Calculated properties

[SevenNet-l3i5 (machine-learned potential)] Si4GeC3 (P-43m, no. 215), -0.5% [111] uniaxial strain: volume = 12.8 Å³ per atom
[GLLB-SC] aluminum oxide (Al2O3) (R3m, no. 160), -2.4% [0001] uniaxial strain: hole mass (harmonic mean over directions) = 0.934 m_e
[PBEsol] InGaPSb (R3m), +1.5% biaxial strain in the (0001) plane: strain normal to the (0001) plane = -0.753 %
[PBE] magnesium hafnium oxide (MgHfO3) (R3m, no. 160) (remark: doubtful): formation energy = -2.89 eV per atom
[PBEsol] molybdenum vanadium carbide (MoVC) (P3m1, no. 156), same cell size and shape as TaVC: theoretical band gap = 0.00 eV; vs measured: unstrained MoVC (hexagonal): band gap 0 eV (a metal, no gap)
[LDA] Si2GeN4 (P21/m), -1% uniaxial strain along [100]: lattice constant a = 7.624 Å, lattice constant b = 2.954 Å, lattice constant c = 7.738 Å, density = 4.038 g/cm³, mean distance to the nearest neighbour = 1.738 Å, shortest distance from Ge to its first shell of neighbours = 1.808 Å
[PET-MAD-S 1.6 (machine-learned potential)] hexagonal MoP, at a pressure of 2.5 GPa: lowest optical phonon at the zone centre (negative if imaginary) = 351.1 cm⁻¹
[PBE] Cd2AsBr (P3m1, no. 156), (0001) plane strained biaxially by -0.5%: lowest optical phonon at the zone centre (negative if imaginary) = 28.76 cm⁻¹
[r²SCANh] SrCaZrTiO6 (P-42_1m, no. 113): theoretical band gap = 3.44 eV
[PBE] Ge2N2O (Cmc21): hole mass (harmonic mean over directions) = 1.496 m_e
[PBE] rutile TiO2 (P4_2/mnm, no. 136): density = 4.155 g/cm³, mean distance to the nearest neighbour = 1.958 Å, lattice constant a = 4.640 Å, lattice constant c = 2.965 Å, mean distance from the Ti site to its 6 nearest neighbours = 1.973 Å; vs measured: density 4.26 g/cm³ (rutile, specific gravity), a = 4.596, c = 2.96 Å (rutile, powder, 295 K, Guinier X-ray diffraction)
[LDA] 4H-Ge (P6_3/mmc, no. 194), sheared by +1.12% between the [1-100] and [0001] axes: lowest optical phonon at the zone centre (negative if imaginary) = 49.91 cm⁻¹
[PBE] rhombohedral NaNbO3 (R3c, no. 161): bulk modulus = 103 GPa; vs measured: NaNbO3 (Pbcm): bulk modulus 157.5 GPa (298 K)
[HSE06@PBE] tetragonal WO3 (P4/nmm, no. 129): theoretical band gap = 2.20 eV; vs measured: WO3 (P21/c): band gap 2.7 eV
[PBEsol] potassium copper vanadium selenide (KCu2VSe4) (Ama2, no. 40) (remark: doubtful): electron effective mass = 2.78 electron masses
[SevenNet-l3i5 (machine-learned potential)] WMoCuAl5 intermetallic (P4/mmm, no. 123), (110) plane strained biaxially by -3%: energy relative to the unstrained cell = 24.67 meV/atom, mean in-plane stress, positive in tension = -9.248 GPa